First-principles data

At the DFT-PBEsol level, Sc4PSeS2 [Imma] (Imma ordered phase, 46% dissimilar pairs) shows a ΔH_f of -1.8 eV atom⁻¹.

According to DFT-r2SCAN, CaFeNiSi2 [I-4m2] has a ΔH_f of -0.5 eV atom⁻¹.

At the vdW-DF2 level, Ta2NiSi3 [Fmmm] shows a ΔH_f of 0.1 eV atom⁻¹.

According to DFT-PBEsol, CoSnBiSb [Pm] has a ΔH_f of 0.4 eV atom⁻¹.